First-principles data

| formula | symmetry | case | theory | remark | result |
|---|---|---|---|---|---|
| 4H-SiC | P63mc | interstitial Co, 4H polytype, charge +1, spin 1, about C3v symmetry, nucleus: Si with 4 C at 1.88 to 1.90 Å, 3.78 Å from the atom with the most spin, mean of 3 alike | DFT-HSE06 | - | spin-up minus spin-down electron count in the atom's Voronoi cell 0.009 electrons; s-projected spin magnetization within the atom's PAW sphere 0.002 electrons; N_p↑ − N_p↓ in the atom's PAW sphere 0.003 electrons; atomic d spin population ρ_d (PAW sphere) 0.001 electrons |
| zincite (zinc monoxide) | - | chromium-on-zinc substitution (Cr(Zn)), charge +2, spin 1, about C3v symmetry, nucleus: Cr with 4 O at 1.78 to 1.79 Å, part of the defect and with the most spin | r2SCAN on HSE06 geometries | - | spin-up minus spin-down electron count in the atom's Voronoi cell 1.849 electrons |
| β-trisilicon tetranitride | - | nitrogen on the silicon site (N(Si)), charge 0, spin 1/2, about C1 symmetry, nucleus: Si with 4 N at 1.71 to 1.79 Å, 2.8 Å from the atom with the most spin | PBEsol on HSE06 geometries | - | spin-up minus spin-down electron count in the atom's Voronoi cell 0.008 electrons |
| hafnium dioxide | Pca2_1, no. 29 | nitrogen–vacancy complex (N(O)–V(O)), charge 0, spin 1/2, on the O site with 3 Hf at a mean 2.10 Å and the O site with 4 Hf at a mean 2.18 Å, about C1 symmetry, nucleus: Hf with 5 O at 2.03 to 2.24 Å and 1 N at 2.07 Å, 3.94 Å from the atom with the most spin | r2SCAN on HSE06 geometries | the electron may be partly the host's own | spin-up minus spin-down electron count in the atom's Voronoi cell 0.133 electrons |
| rutile titanium(IV) oxide | P4_2/mnm, no. 136 | copper-on-titanium substitution (Cu(Ti)), charge 0, spin 3/2, about C1 symmetry, nucleus: Cu with 6 O at 1.96 to 1.99 Å, part of the defect and with the most spin | DD-PBE0 on HSE06 geometries | a lower, rearranged state exists | spin-up minus spin-down electron count in the atom's Voronoi cell 1.025 electrons |
| diamond cubic elemental silicon | Fd-3m, no. 227 | germanium interstitial (Ge(i)), charge +1, spin 1/2, about C3v symmetry, nucleus: Si with 4 Si at 2.34 to 2.49 Å and 1 Ge at 2.46 Å, 2.46 Å from the atom with the most spin, mean of 3 alike | PBEsol on HSE06 geometries | this charge is never the stable one; probably depends on the cell's size | spin-up minus spin-down electron count in the atom's Voronoi cell 0.030 electrons |
| zinc-blende Si0.5Ge0.5 | F-43m, no. 216 | boron interstitial (B(i)), an ordered alloy, charge 0, spin 1/2, about Cs symmetry, nucleus: Si with 1 B at 1.95 Å and 3 Ge at 2.38 to 2.45 Å, 3.31 Å from the atom with the most spin | DD-PBE0 on HSE06 geometries | this charge is never the stable one | spin-up minus spin-down electron count in the atom's Voronoi cell 0.021 electrons |
| α-quartz silicon(IV) oxide | - | gold interstitial (Au(i)), charge 0, spin 1/2, about C1 symmetry, nucleus: Au with 4 O at 2.33 to 2.65 Å and 1 Si at 2.42 Å, part of the defect and with the most spin | DD-PBE0 on HSE06 geometries | this charge is never the stable one | spin-up minus spin-down electron count in the atom's Voronoi cell 0.429 electrons |
| w-aluminium nitride | - | germanium-on-nitrogen substitution (Ge(N)), charge +1, spin 1, about Cs symmetry, nucleus: Al with 3 N at 1.86 to 1.88 Å and 1 Ge at 2.28 Å, 2.28 Å from the atom with the most spin | DFT-HSE06 | - | spin-up minus spin-down electron count in the atom's Voronoi cell 0.054 electrons; N_p↑ − N_p↓ in the atom's PAW sphere 0.010 electrons; atomic d spin population ρ_d (PAW sphere) 0.007 electrons |
| diamond (carbon) | - | carbon–carbon complex (C(i)–C(i)), charge -1, spin 1/2, about C1 symmetry, nucleus: C with 3 C at 1.49 to 1.54 Å, with the most spin | r2SCAN on HSE06 geometries | - | spin-up minus spin-down electron count in the atom's Voronoi cell 0.325 electrons |
| hafnium(IV) silicate | I4_1/amd, no. 141 | phosphorus-on-silicon substitution (P(Si)), charge 0, spin 1/2, about C2 symmetry, nucleus: Hf with 8 O at 2.11 to 2.30 Å, 3.01 Å from the atom with the most spin, mean of 2 alike | DFT-HSE06 | this charge is never the stable one | spin-up minus spin-down electron count in the atom's Voronoi cell 0.006 electrons; atomic d spin population ρ_d (PAW sphere) 0.006 electrons |
| rutile tin(IV) oxide | P4_2/mnm, no. 136 | silicon-on-tin substitution (Si(Sn)), charge +1, spin 1/2, about C2v symmetry, nucleus: Sn with 6 O at 2.03 to 2.24 Å, 2.24 Å from the atom with the most spin, mean of 2 alike | PBEsol on HSE06 geometries | - | spin-up minus spin-down electron count in the atom's Voronoi cell -0.005 electrons |
| A-type lanthanum(III) oxide | - | lanthanum–oxygen divacancy (V(La)–V(O)), charge -2, spin 1/2, on the O site with 4 La at a mean 2.39 Å, about Cs symmetry, nucleus: La with 6 O at 2.35 to 2.66 Å, 4.02 Å from the atom with the most spin, mean of 2 alike | DD-PBE0 on HSE06 geometries | - | spin-up minus spin-down electron count in the atom's Voronoi cell 0.215 electrons |
| zinc-blende gallium monophosphide | F-43m, no. 216 | gallium–phosphorus divacancy (V(Ga)–V(P)), charge -3, spin 1/2, about Cs symmetry, nucleus: P with 4 Ga at 2.35 to 2.39 Å, 2.39 Å from the atom with the most spin, mean of 2 alike | r2SCAN on HSE06 geometries | - | spin-up minus spin-down electron count in the atom's Voronoi cell 0.058 electrons |
| zinc-blende indium monophosphide | - | missing indium atom (V(In)), charge -2, spin 1/2, about C3v symmetry, nucleus: P with 4 In at 2.56 to 2.58 Å, 4.08 Å from the atom with the most spin, mean of 3 alike | DD-PBE0 on HSE06 geometries | - | spin-up minus spin-down electron count in the atom's Voronoi cell 0.043 electrons |
| HfZrO4 | Pc | Ti on Hf's site, polar orthorhombic phase, Hf and Zr in alternate (001) planes, charge +2, spin 1, about C1 symmetry, nucleus: Ti with 7 O at 1.90 to 2.21 Å, part of the defect, 2.21 Å from the atom with the most spin | PBEsol on HSE06 geometries | a lower, rearranged state exists | spin-up minus spin-down electron count in the atom's Voronoi cell -0.041 electrons |